ordered Cs₀.₅Rb₀.₅CaAs [P4mm, no. 99]
functional: r2SCAN+rVV10
electric field gradient (EFG) Vzz at cesium nuclei: -2.58 ×10²¹ V/m²
electric field gradient asymmetry η at the cesium nucleus: 0.00
magnitude of CQ(Cs): 0.214 MHz
highest NQR transition frequency for Cs: 0.046 MHz
electric field gradient (EFG) Vzz at rubidium nuclei: -1.66 ×10²¹ V/m²
electric field gradient asymmetry η at the rubidium nucleus: 0.00

Lu₅As₂O₁₀Cl [C2/m, no. 12]
functional: r²SCAN
electric field gradient (EFG) Vzz at arsenic nuclei: -24.9 ×10²¹ V/m²
electric field gradient asymmetry η at the arsenic nucleus: 0.20
magnitude of CQ(As): 187 MHz
highest NQR transition frequency for As: 94.2 MHz
electric field gradient (EFG) Vzz at chlorine nuclei: 4.46 ×10²¹ V/m²
electric field gradient asymmetry η at the chlorine nucleus: 0.41

AlMgTlCl₆ [P312, no. 149]
functional: r2SCAN+rVV10
electric field gradient (EFG) Vzz at aluminum nuclei: -0.059 ×10²¹ V/m²
electric field gradient asymmetry η at the aluminum nucleus: 0.00
magnitude of CQ(Al): 0.210 MHz
highest NQR transition frequency for Al: 0.063 MHz
electric field gradient (EFG) Vzz at chlorine nuclei: 9.32 ×10²¹ V/m²
electric field gradient asymmetry η at the chlorine nucleus: 0.88

AuTa2Se6 [C2/m]
functional: r2SCAN+rVV10
electric field gradient (EFG) Vzz at tantalum nuclei: 11.4 ×10²¹ V/m²
electric field gradient asymmetry η at the tantalum nucleus: 0.85
magnitude of CQ(Ta): 876 MHz
highest NQR transition frequency for Ta: 173 MHz

Zr₃YC₂S₂ [P3m1, no. 156]
functional: r²SCAN
electric field gradient (EFG) Vzz at yttrium nuclei: -1.56 ×10²¹ V/m²
electric field gradient asymmetry η at the yttrium nucleus: 0.00

SnCuYSe₃ [Cmcm, no. 63]
functional: r²SCAN
electric field gradient (EFG) Vzz at yttrium nuclei: -0.91 ×10²¹ V/m²
electric field gradient asymmetry η at the yttrium nucleus: 0.98
electric field gradient (EFG) Vzz at copper nuclei: 1.09 ×10²¹ V/m²
electric field gradient asymmetry η at the copper nucleus: 0.14
magnitude of CQ(Cu): 5.77 MHz
highest NQR transition frequency for Cu: 2.90 MHz

PdNi₃TiZr₂As₄ [Pm, no. 6]
functional: r²SCAN
electric field gradient (EFG) Vzz at titanium nuclei: 3.49 ×10²¹ V/m²
electric field gradient asymmetry η at the titanium nucleus: 0.90
magnitude of CQ(Ti): 20.8 MHz
highest NQR transition frequency for Ti: 4.08 MHz

GaAc₅Te₈ [I4̄, no. 82]
functional: r2SCAN+rVV10
electric field gradient (EFG) Vzz at gallium nuclei: 2.73 ×10²¹ V/m²
electric field gradient asymmetry η at the gallium nucleus: 0.00
magnitude of CQ(Ga): 11.3 MHz
highest NQR transition frequency for Ga: 5.64 MHz